Computed values

r2SCAN predicts that Sc3Hf6Co8 (I4/mmm) has a volume of 16.4 Å³/atom.
r2SCAN+rVV10 predicts that Bi2Ge2S5 (P-3m1, #164) has an exfoliation energy of 17.9 meV/Å².
r2SCAN predicts that SrCa2O3 (P-3m1, #164) has a volume of 14.9 Å³/atom.
r2SCAN predicts that Ta5W17GeSb (I4/mmm, #139) has a volume of 16.9 Å³/atom.
r2SCAN gives Hf2TiN (Immm, #71) a volume of 16.2 Å³/atom.
r2SCAN gives interstitial H in ZnAl2SnN4 (I-4, #82) (remark: may include the filling of a band) a binding energy of one added H atom of -1.92 eV.
r2SCAN predicts that the (210) Zn3BeO4 surface (Pmn21, #31) has an ionization potential of 6.13 eV.
r2SCAN gives the (110) NbInGa6Sb8 surface (F-43m, #216) an adsorption energy of whole CH4 in r2SCAN of -0.09 eV.
r2SCAN+rVV10 gives BaY2AcSbTe3 (P4/mmm) a formation energy of -1.58 eV/atom.
r2SCAN gives Zr7SiAs6 (R-3) a magnetic moment of 0.00 μB/atom.
r2SCAN predicts that the (013) Ba2Pd3PtTl2In2 surface (Pm, #6) has a surface energy of 0.73 J/m2.
r2SCAN predicts that Sr4Zn2TaSbO10F2 (Cm, #8) has a formation energy of -2.78 eV/atom.
r2SCAN predicts that ZrSn3O8 (P21212, #18) has a shear modulus of 84 GPa and a Young's modulus of 219 GPa.
DD-r2SCANH with spin-orbit coupling predicts that PbHfO4 (P2/c, #13) has an excess of the least direct gap over the band gap by DD-r2SCANH of 0.14 eV.
r2SCAN gives the (0001) surface of SmPt4B (P6/mmm) a surface energy of 1.59 J/m2.
r2SCAN gives the (130) Ta4N5 surface (I4/m, #87) a work function of 3.14 eV.
r2SCAN gives the (010) Ag2HgGeSeS3 surface (Cm, #8) a surface energy of 0.34 J/m2.
HSE06 predicts that Sr5TaSbN4 (P4/nmm, #129) has a calculated least direct gap of 1.98 eV and a calculated band gap with spin-orbit coupling of 1.86 eV.
r2SCAN predicts that MgPtSi (P-62m, #189) has a formation energy of -0.72 eV/atom.
r2SCAN gives HfON (P-3m1, #164) a formation energy of -2.25 eV/atom.
r2SCAN predicts that the (0001) MnPd12Au8In3 surface (P3m1, #156) (slab: large) has an adsorption energy of O by r2SCAN of 2.71 eV, an adsorption energy of OOH by r2SCAN of 4.53 eV and an adsorption energy of O less that of OOH by r2SCAN of -1.83 eV.
r2SCAN predicts that Ca4Tc5O20 (I41/a, #88) has a formation energy of -2.12 eV/atom.
RPA, on RPBE's structures gives the (011) surface of MnP-type PtGe (Pnma) (sites: 1) an adsorption energy of H in the RPA of -0.22 eV.
HSE06 gives KBa6TaSi6F42 (R-3, #148) a calculated band gap of 6.96 eV.